When the Ge_{C}–V_{C} complex in diamond (carbon) (charge 0, spin 1, about D3d symmetry, nucleus: C with 4 C at 1.54 to 1.56 Å, 2.46 Å from the atom with the most spin, mean of 6 alike) is calculated with DFT-HSE06, the smallest-magnitude principal value of the ¹³C hyperfine tensor is 3.91 MHz, the A(¹³C) principal value (second largest in magnitude) is 3.94 MHz, the largest-magnitude principal value of the ¹³C hyperfine tensor is 7.42 MHz and the core spin-polarisation contribution to the ¹³C Fermi contact term is -1.13 MHz.
We ran DFT-r2SCAN on Cl diffusion along the Σ7(321)[-111] STGB in fcc Ir (remark: this method missed its lab check) and found that its ΔE_seg (reference: most stable solute site in bulk Ir, negative = segregation favored) is -2.06 eV.
When [Ni(C2H8N2)3]²⁺(aq) (octahedral, triplet, ligand bound by 6 amine N; ligand, in any protonation state: ethylenediamine) is calculated with B3LYP-D4/C-PCM with no outer waters, the N-H bond distance (most positive H) is 1.022 angstrom, the zero-point vibrational energy is 907.0 kJ mol⁻¹ and the Ni coordination number is 6.
We ran RPBE on Mg migration along the Σ5 (310)[001] symmetric tilt grain boundary in fcc Rh (remark: the same calculation in r2SCAN missed its lab check) and found that its Em of the substitutional Mg–Rh vacancy pair along [1-30] is 1.31 eV and its Mg interstitial/interstitialcy migration energy, [1-30] direction is 0.96 eV.
We ran r2SCAN+rVV10 on a shorted capacitor of polar (Pca21) Hf0.5Zr0.5O2 (111) between Ir(111) electrodes (6 cation planes thick, ordered alloy, fcc Ir strained to fit the film, abrupt single-domain model, polarization counted from cubic fluorite, with 1/2 O added and 1/2 H added for each outermost cation at its top interface, polarized toward the top interface) (remark: not checked against measurements; includes any change in the interface's reconstruction) and found that its hydroxylation energy of the stoichiometric interface relative to O2 and H2 at 0 K, uncorrected is -2.82 eV per OH added.
We ran ωB97X-D3(BJ) on the transition state of the gas-phase abstraction TiCpCl3 + GeH3 → TiCpCl2 + GeH3Cl (on the S = 1/2 spin surface) and found that its breaking titanium–chlorine bond distance is 2.22 angstrom, its Mayer bond order (MBO) of the Ti–Cl bond being broken is 1.02, its Ge···Cl separation in the nascent bond is 3.04 angstrom and its BO_Mayer(Ge–Cl) of the forming bond is 0.14.
When monolayer MoTe2 with an adsorbed Sn_6 cluster (unreacted with the surface) is calculated with r2SCAN+rVV10 (remark: this method missed its lab check; the flat form isn't level), the heaped or upright minus flat-lying energy difference is -1.21 eV.
When In on P's site near the interface of pseudomorphic In0.5Ga0.5As on InP(001) (8.1 Å into the InP from interface 1, at a site bonded to 4 In, Fermi level at the VBM of In0.5Ga0.5As, against tetragonal In and black P) is calculated with HISS (remark: one site in one model; a hybrid's energy for a metal is a doubtful reference; not checked against measurements), the E^f (q = +1) is 2.81 eV, the E^f (q = 0) is 3.06 eV, the E^f (q = -1) is 3.66 eV and the E^f (q = -2) is 4.69 eV.
When the gas-phase dissociative ionization e⁻ + Zr(SMe)4 → Zr(SMe)3 + SMe⁺ (rearranged) + 2 e⁻ is calculated with PBE0-D3(BJ)//ωB97X-D3(BJ) (remark: not checked against measurements), the thermochemical threshold at 0 K is 11.63 eV.
We ran r2SCAN+rVV10 on Ru(acac)3 adsorbed on Si0.5Ge0.5(100)-(2×1), with one H on each dimer atom (coverage 0.41 × 10¹⁴ cm⁻², molecular state) (remark: not checked against measurements; one random arrangement of the alloy) and found that its adsorption energy, negative when adsorption is favourable is -0.68 eV.
When S_{O} in monoclinic gallium oxide (charge +1, spin 1/2, on the O site with 3 Ga at a mean 1.91 Å, about C1 symmetry, nucleus: Ga with 5 O at 1.92 to 2.12 Å and 1 S at 2.32 Å, 2.32 Å from the atom with the most spin) is calculated with DFT-HSE06 (remark: this charge is never the stable one), the spin density integrated over the atom's Voronoi cell is -0.001 electrons, the local s-channel spin population (PAW-sphere projection) is -0.002 electrons and the p-projected spin magnetization within the atom's PAW sphere is -0.003 electrons.
We ran rev-vdW-DF2 on the reaction Ni(tmeda)Cl* → Ni(tmeda)* + Cl* on Al-terminated Ni2Al3(10-11) (tmeda: tetramethylethylenediamine) (remark: this method missed its lab check) and found that its Ea from the adsorbed reactant is 0.21 eV.
We ran HSE06 ΔSCF on r2SCAN+rVV10 geometries on an F atom (in C4F5; bonded to C; F-C 1.31 Å; one of 4 alike) of reacted hexafluorobutadiene (split into C4F5 (on Si) and F (on Si)) on fluorine-passivated Si(100)-2×1 surface with a single F on every dimer atom (adsorbed at a surface density of 0.85 × 10¹⁴ per cm²) (remark: not checked against measurements; other products may be lower) and found that its F 1s core-level shift vs. gas-phase C4F6 (F bonded to C, F–C bond length 1.31 Å) is -0.90 eV.
We ran r2SCAN+rVV10 on a surface Hf atom (bonded to 6 O, and to I of the adsorbate; 1.4 Å below the adsorbate-free surface's top heavy atom; one of 4 alike) beside intact adsorbed HfI4 on clean m-HfO2(-111) (adsorbed at a surface density of 0.76 × 10¹⁴ per cm²) and found that its minimum bond distance r_min(Hf–O) is 2.09 angstrom, its Hf-O bond length (max) is 2.17 angstrom and its interatomic distance of the Hf-I bond (substrate to adsorbate) is 3.03 angstrom.
When the recoil ejection of Al from the surface of surface obtained by adding 2.2 O atoms per nm² to bare Al(110) (surface-normal outward recoil, Er = 8.335 eV, Al with 6 Al-Al / 2 Al-O bonds to the surface, 1.29 Å below the topmost atom, lateral cell 0.90 nm², 0 K, one trajectory) is calculated with r2SCAN molecular dynamics, the Al restoring force (t = 7.16 fs) is 6.13 eV/Å, the Al restoring force (t = 15.94 fs) is 2.90 eV/Å, the Al restoring force (t = 24.91 fs) is 0.58 eV/Å, the Al restoring force (t = 36.33 fs) is 0.50 eV/Å, the Al restoring force (t = 48.25 fs) is 0.31 eV/Å and the Al restoring force (t = 58.51 fs) is 0.51 eV/Å.
We ran DFT-PBEsol on the band of the antisymmetric Al-O stretch of O bonded to three Al (one mode per cell) at the reacting site after the step O-SiMe3* + AlMe3 → O-AlMe2* + SiMe4 (earlier: SiMe3(NMe2) binds at O-H and loses NMe2 as HNMe2) on hydroxylated (0001) surface of α-Al2O3 at a bridging OH coverage of 15.3 nm⁻² (computational cell 1.4 nm² in area) (remark: such values missed their lab check in r2SCAN+rVV10; the product may have lower forms) and found that its harmonic wavenumber is 761 cm-1.
We ran DD-r2SCAN on the Li_{Ga}–Sc_{Ga} complex in wurtzite gallium nitride (space group P63mc) (total magnetic moment 1 μB for q = -1 and 0 μB for q = -2) and found that its generalised configuration coordinate offset ΔQ between the -1 and -2 charge states is 1.82 amu^½ Å and its largest single-atom relaxation between charge states -1 and -2 is 0.20 angstrom.
We ran ωB97M-V//ωB97X-D3(BJ) on the gas-phase oxidative addition Rh(C2H4)(acac) + H2S → RhH(C2H4)(acac)(SH), acac = pentane-2,4-dionate (acac: acetylacetonate) (remark: this method missed its lab check on transition metals' reaction enthalpies) and found that its 298 K reaction enthalpy is -99.1 kJ mol⁻¹, its Gibbs free energy of reaction at 100 °C and 1 bar is -41.1 kJ mol⁻¹, its Gibbs free energy of reaction at 200 °C and 1 bar is -25.5 kJ mol⁻¹, its Gibbs free energy of reaction at 300 °C and 1 bar is -10.1 kJ mol⁻¹ and its Gibbs free energy of reaction at 400 °C and 1 bar is 5.1 kJ mol⁻¹.
When the elementary step MoCl4* → MoCl3* + Cl* on the Cl-precovered (7.4 per nm²) Si-terminated Mo3Si(110) surface (slab area 1.35 × 10⁻¹⁴ cm² per cell) is calculated with harmonic transition-state theory on rev-vdW-DF2 (remark: this method missed its lab check on clean surfaces' barriers; the layer rearranges into a higher form than its reference, and a lower one may exist; any barrier to entering the layer is left out; may be too fast, as any rise to the separated fragments isn't counted), the log₁₀ of the reaction probability per gas-surface collision at 300 °C, without blocking by the layer is -4.0.
When magnesium substituted for ruthenium at the coincidence interface of RuAl(110) and oxygen-terminated alpha-quartz SiO2(0001) (Γ = 1/1.26 atoms/nm², 10:6 interface supercell, twisted by 0°, SiO2 lattice strained 1.1% and -1%) is calculated with DFT-r2SCAN (remark: not checked against measurements; an idealized interface, with no sites tried inside the SiO2; the partner has distorted; may not be fully relaxed; the host has moments that may be an artifact; the interface was relaxed in a higher electronic state), the segregation energy at the most stable site, relative to a substitutional site in bulk RuAl (negative = favorable segregation) is -3.18 eV.
We ran DFT-r2SCAN on Ni at the Ir(111)/3C-SiC(111) coincidence interface with Si-terminated SiC (Γ = 1/0.77 atoms/nm², 4:3 interface supercell, twisted by 30°, SiC lattice strained 1.9% and 1.9%) (remark: not checked against measurements; an idealized interface, with no sites tried inside the SiC) and found that its ΔE_seg for the most stable segregation site, bulk Ir substitutional reference (negative = attractive) is -0.31 eV.
We ran PW6B95-D3(BJ)//ωB97X-D3(BJ) on the reactant complex of the gas-phase insertion ScCp2Cl + SiCl2 → Sc(SiCl3)Cp2 (total electron spin 0) (remark: not checked against measurements) and found that its H − H(separated reactants) at 298 K is -121.9 kJ mol⁻¹.
When an orthorhombic (Pca2_1) HfO2(001) ferroelectric capacitor with Ti-terminated TiN(111) electrodes at zero bias (8 cation planes thick, rock-salt TiN strained to fit the film, abrupt single-domain model, polarization counted from cubic fluorite, with 1/2 O removed and 1/2 N added for each outermost cation at its top interface, polarized toward the top interface) is calculated with RPBE on r2SCAN+rVV10 geometries (remark: not checked against measurements; includes any change in the interface's reconstruction), the energy change from the stoichiometric interface (relative to O2 and N2 at 0 K, uncorrected) is 1.91 eV per O replaced.
We ran DFT (LDA) on polar Pca2₁ ZrO2 containing Sr on 6.25% of cation sites together with compensating O-site vacancies on 3.12% of O sites (+2% biaxial strain relative to the polar phase's (001) plane, lowest-energy orientation for this phase, one Zr30Sr2O62 SQS cell) (remark: not checked against measurements) and found that its shortest lattice parameter of the pseudocubic cell is 4.964 angstrom, its median of the three pseudocubic lattice parameters is 5.122 angstrom and its longest pseudocubic axis is 5.338 angstrom.
When Si–O scission in Si(OH)3-OH(aq) by F⁻(aq) (1 explicit waters beyond the reactants, c(etchant) = 1 mol/L, associative) is calculated with r2SCAN-D4/SMD//B3LYP-D4 (remark: this method missed its lab check; the change with temperature is unreliable; with so few waters the barrier may be far off), the lg(k/s⁻¹) per bond from Eyring theory at 80 °C and c(etchant) = 1 mol/L is 4.5.
We ran DFT-r2SCAN on the Be_{Si}–P_{C} complex in 4H-silicon carbide (4H, q = -1, Si site with 4 C at 1.89–1.90 Å and C site with 4 Si at 1.89 Å) and found that its q_Bader(C) averaged over 3 atoms 2.3 Å from the defect center is -2.75 e, its q_Bader(Si) averaged over 3 atoms 2.7 Å from the defect center is 2.66 e, its q_Bader(Si) averaged over 4 atoms 3.1 Å from the defect center is 2.74 e, its q_Bader(Si) averaged over 2 atoms 3.5 Å from the defect center is 2.74 e and its q_Bader(Si) averaged over 2 atoms 3.7 Å from the defect center is 2.73 e.
We ran DFT-r2SCAN on an O atom (bonded to 2 In and 1 Ga; 2.98 Å from the defect) at interstitial H (charge +1; as a hydroxyl; nearest metals Ga at 2.5 Å, In at 2.5 Å, In at 2.6 Å, In at 2.6 Å and In at 3.1 Å) in amorphous indium-gallium oxide (3:1 In:Ga) (remark: not checked against measurements; a learned potential made the glass; without the cell's charged background, about 0.2 eV higher per unit of positive charge; with the core hole its sign may differ) and found that its O 1s binding energy shift in the initial-state approximation, relative to the O mean in the pristine film is 0.31 eV and its initial-state O 1s core-level binding energy shift relative to the same atom in the defect-free structure is 0.04 eV.
When S_{i} in TaC (tantalum carbide) (space group Fm-3m) (ground-state configuration, S kicks out C and occupies its site, 1 C + 6 Ta neighbours, host C off lattice sites, μ_S from S2(g)) is calculated with r2SCAN+rVV10 on rescaled r2SCAN geometries (remark: not checked against measurements; the small cell strains the interstitial, raising its energy), the energy of solution ΔE_sol (ZPE not included) is 6.25 eV and the solution energy E_sol with r²SCAN ZPE is 6.29 eV.
When Ti on Zr's site next to interstitial O in monoclinic ZrO2 (space group P21/c) (charge +1, spin 1/2, about C1 symmetry, nucleus: Zr with 8 O at 2.10 to 2.37 Å, 2.2 Å from the atom with the most spin) is calculated with DFT-HSE06, the CQ(⁹¹Zr) is -39.2 MHz, the nuclear quadrupole coupling asymmetry η is 0.69, the spin density integrated over the atom's Voronoi cell is -0.013 electrons, the local s-channel spin population (PAW-sphere projection) is -0.002 electrons, the p-projected spin magnetization within the atom's PAW sphere is -0.001 electrons and the Nd↑ − Nd↓ in the atom's PAW sphere is -0.009 electrons.
We ran DFT-r2SCAN on an H atom (neighbours Ga at 1.58 Å (which has 3 O), Zn at 1.90 Å (3 O); nearest O at 2.49 and 2.65 Å) at an O vacancy with one H 4.1 Å away (charge -1; as H on metal; the missing O was bonded to 2 Ga and 1 Zn; the metals nearest to the vacant site are Zn at 1.3 Å, Ga at 1.4 Å, Ga at 2.5 Å, Ga at 3.3 Å and Ga at 3.7 Å) in amorphous Ga-Zn oxide (Ga:Zn = 2:1) (remark: such values missed their lab check, which had only other elements; a learned potential made the glass; metals trap two of the electrons; includes a lasting rearrangement of the glass) and found that its ²H C_Q is 0.072 MHz and its asymmetry parameter of the nuclear quadrupole interaction is 0.25.
When Al on Ge's site next to N on O's site in α-quartz GeO2 (space group P3121) (in its lowest form at each charge) is calculated with DD-r2SCAN (remark: the pair may not be bound; the supercell may bias an open shell's anisotropy; not checked against measurements), the sensitivity of the defect formation energy to biaxial tensile strain in the (001) plane, charge state -1, electron chemical potential at the VBM is -26 meV/%, the minimum ∂E_form/∂ε over orientations, uniaxial tension along [100] with lateral relaxation, charge state -1, Fermi level at Ev is -24 meV/% and the maximum strain derivative of the defect formation energy over orientations, uniaxial tension along [100], charge state -1, Fermi level at the VBM is 2 meV/%.
We ran LDA on r2SCAN+rVV10 geometries on a shorted capacitor of wurtzite Al0.67Sc0.33N (0001) between Mo(110) electrodes (8 cation planes thick, ordered alloy with zigzag chains of the rarer cation, bcc Mo strained to fit the film, single domain, with Si in place of all the outermost cations at its top interface, polarized away from the top interface) (remark: not checked against measurements; an interface reacted) and found that its change in conduction band offset at the top electrode relative to the stoichiometric interface is -0.29 eV.